Task: estimate the GAM result for a neutral germanium antisite on the phosphorus site (GeP) in Fr2GeP2 [Ibam, no. 72] (30 atoms per supercell, pure elements as reference) (remark: doubtful: it includes the strain energy of another functional's geometry).
Answer: formation energy E_f 1.17 eV

Q: What does PBEsol give for a neutral Zn vacancy in CdHgZn2Te4 [Pmm2] (32-atom cell, from the pure elements) (remark: doubtful)?
A: The formation energy E_f is 1.82 eV.

Task: estimate the PET-MAD-S 1.6 (machine-learned potential) result for a neutral missing niobium atom (VNb) (site 2 of 3) in CaNb3O8 [Cm, no. 8] (36 atoms per supercell, pure elements as reference).
Answer: formation energy E_f 8.53 eV

Q: What does r²SCAN+SOC give for a neutral missing zirconium atom (VZr) in ordered Hf0.5Zr0.5Cu3 [Pmm2, no. 25] (32 atoms per supercell, pure elements as reference) (remark: doubtful: it includes the strain energy of another functional's geometry)?
A: The formation energy E_f is 2.65 eV.

Q: What does rMS-RPBEl give for a neutral Pt-on-Nb antisite in HfNbPtS6 [P3m1] (36-atom cell, from the pure elements) (remark: doubtful: it includes the strain energy of another functional's geometry)?
A: The formation energy E_f is 2.61 eV.

Task: estimate the rVV10 result for a neutral missing titanium atom (VTi) (site 2 of 2) in TiSnS2Se2 [P3m1, no. 156] (48 atoms per supercell, pure elements as reference) (remark: doubtful: the cell, or its vacuum, may be too small for this result).
Answer: formation energy E_f 5.15 eV

Q: What does r2SCAN give for a neutral missing ruthenium atom (VRu) in TiRuCoGe [F-43m, no. 216] (32 atoms per supercell, pure elements as reference)?
A: The formation energy E_f is 1.21 eV.

Q: What does SevenNet-l3i5 (machine-learned potential) give for a neutral missing copper atom (VCu) in Mg2NiCu3 [R-3m, no. 166] (24 atoms per supercell, pure elements as reference)?
A: The formation energy E_f is 1.08 eV.

Q: What does PBEsol give for a neutral O interstitial in TiW7 [P4/mmm] (32-atom cell, Ti-rich)?
A: The formation energy E_f is -0.20 eV.

Q: What does HSE06 give for a neutral Ru vacancy in NbRuRhPt [Pmmm] (32-atom cell, from the pure elements) (remark: doubtful: it includes the strain energy of another functional's geometry)?
A: The formation energy E_f is 2.28 eV.

Task: estimate the PBEsol result for a neutral missing carbon atom (VC) (site 1 of 3) in Hf5ZrC6 [P-3m1, no. 164] (36 atoms per supercell, pure elements as reference).
Answer: formation energy E_f 1.01 eV

Task: estimate the GAM result for a neutral Zn vacancy in BaCaZnTe3 [Cmcm] (36-atom cell, from the pure elements) (remark: doubtful: it includes the strain energy of another functional's geometry).
Answer: formation energy E_f 1.58 eV

Q: What does HSE06 give for a neutral missing zinc atom (VZn) (site 2 of 4) in ordered ZnS0.25Se0.75 [Cm, no. 8] (32 atoms per supercell, pure elements as reference) (remark: doubtful: it includes the strain energy of another functional's geometry)?
A: The formation energy E_f is 4.58 eV.

Task: estimate the PBEsol result for a neutral missing carbon atom (VC) in RuCo2AlC [P4/mmm, no. 123] (30 atoms per supercell, pure elements as reference).
Answer: formation energy E_f 0.34 eV

Task: estimate the LDA result for a neutral missing silicon atom (VSi) (site 1 of 3) in Ca2TiPt3Si4 [P-4m2, no. 115] (40 atoms per supercell, pure elements as reference) (remark: doubtful: it includes the strain energy of another functional's geometry).
Answer: formation energy E_f 1.81 eV

Q: What does HSE06 give for a neutral missing silver atom (VAg) (5-fold site) in Ba2YAg3Bi4 [P-4m2, no. 115] (30 atoms per supercell, pure elements as reference) (remark: doubtful: it includes the strain energy of another functional's geometry)?
A: The formation energy E_f is -0.21 eV.

Task: estimate the PET-MAD-S 1.6 (machine-learned potential) result for a neutral missing gallium atom (VGa) (next to 6 Ga, 4 Hf and 2 Mo) in Hf2MoGa5 [I4/mmm, no. 139] (32 atoms per supercell, pure elements as reference).
Answer: formation energy E_f 1.29 eV

Q: What does LDA give for a neutral titanium antisite on the bismuth site (TiBi) in Ti4BiN2S [P-6m2, no. 187] (32 atoms per supercell, pure elements as reference) (remark: doubtful: it includes the strain energy of another functional's geometry)?
A: The formation energy E_f is 0.50 eV.

Q: What does PBEsol give for a neutral gold antisite on the silver site (AuAg) in Mg2Au4AgZn [P4/mmm, no. 123] (32 atoms per supercell, pure elements as reference)?
A: The formation energy E_f is -0.11 eV.

Q: What does HSE06+D3(BJ) give for a neutral missing tin atom (VSn) in HfSnS2Te2 [P-3m1, no. 164] (24 atoms per supercell, pure elements as reference) (remark: doubtful: it includes the strain energy of another functional's geometry)?
A: The formation energy E_f is 3.54 eV.

Task: estimate the PBEsol result for a neutral O vacancy (next to 1 Al) in Mg2InAl3O8 [C2/m] (28-atom cell, from the pure elements).
Answer: formation energy E_f 5.20 eV

Q: What does MACE-MPA-0 (machine-learned potential) give for a neutral Ti vacancy (site 1 of 2) in Ba3Ti4O9 [R-3m] (32-atom cell, from the pure elements)?
A: The formation energy E_f is 1.89 eV.

Q: What does r2SCAN give for a neutral germanium antisite on the calcium site (GeCa) in Ca3Ru4Ge4 [I-43m, no. 217] (44 atoms per supercell, pure elements as reference)?
A: The formation energy E_f is 2.70 eV.

Q: What does r2SCAN give for a neutral Pr vacancy in PrRu2Ge2 [I4/mmm] (25-atom cell, from the pure elements) (remark: doubtful: it includes the strain energy of another functional's geometry)?
A: The formation energy E_f is 4.96 eV.

Q: What does SevenNet-0+D3(BJ) (machine-learned potential) give for a neutral missing oxygen atom (VO) (site 6 of 6) in MgCd3Zn2O6 [Cm, no. 8] (24 atoms per supercell, pure elements as reference)?
A: The formation energy E_f is 3.42 eV.

Task: estimate the HSE06 result for a neutral missing gallium atom (VGa) (site 4 of 6) in Ga3AlN3P [P3m1, no. 156] (48 atoms per supercell, pure elements as reference) (remark: doubtful: it includes the strain energy of another functional's geometry).
Answer: formation energy E_f 6.71 eV

Task: estimate the PBEsol result for a neutral missing magnesium atom (VMg) (next to 12 Mg) in CaMg14Hf [P-6m2, no. 187] (32 atoms per supercell, pure elements as reference).
Answer: formation energy E_f 0.83 eV

Task: estimate the LDA result for a neutral Sc vacancy in Sc3Ru3Ge2Si [P-62m] (27-atom cell, from the pure elements) (remark: doubtful: it includes the strain energy of another functional's geometry).
Answer: formation energy E_f 4.39 eV

Task: estimate the r²SCAN+rVV10 result for a neutral missing sulfur atom (VS) (next to 2 Pd and 1 S) in PtPdS4 [P2_1/c, no. 14] (24 atoms per supercell, pure elements as reference).
Answer: formation energy E_f 2.32 eV

Task: estimate the PET-MAD-S 1.6+D3(BJ) (machine-learned potential) result for neutral hydrogen in an interstitial position (H_{i}) in InAl7PAs7 [Cm, no. 8] (32 atoms per supercell, pure elements as reference).
Answer: formation energy E_f 1.14 eV

Task: estimate the SCAN result for the neutral iron self-interstitial (Fe_{i}) in La2Fe2GeSi [P4mm, no. 99] (24 atoms per supercell, pure elements as reference) (remark: doubtful: it includes the strain energy of another functional's geometry).
Answer: formation energy E_f 2.12 eV

Task: estimate the r²SCAN+SOC result for a neutral iridium antisite on the platinum site (IrPt) in IrPt3 [Pm-3m, no. 221] (32-atom simulation cell, Ir-rich chemical potentials).
Answer: formation energy E_f 0.20 eV